With r2SCAN+rVV10 with HSE06 band edges, we obtain for Fm-3m Fe3Si (110)/Pnma Sb2S3 (100) (remark: this method failed a lab check: a barrier's change between two metals on one substrate) an electron barrier of 0.57 eV and a hole barrier of 1.22 eV. Calculations on F-43m ZnTe (110) deposited on I-42d AgAlTe2 (110) with r2SCAN+rVV10 with HSE06 band edges (remark: not checked against measurements) yield a valence offset (film less substrate) of 0.04 eV and a conduction offset (film less substrate) of 0.11 eV. Calculations on La4Rh3 on Cd2SeTe(001) with r²SCAN yield an interface energy of -1.50 J/m². With r2SCAN+rVV10, we obtain for Imma Zn2SnO4 (101) [spinel (111)] grown on P6_3/mmc Sc2O2S (0001) a work of separation of 1.26 J/m², a shortest distance across of 1.83 Å and an interface dipole of -1.32 eV.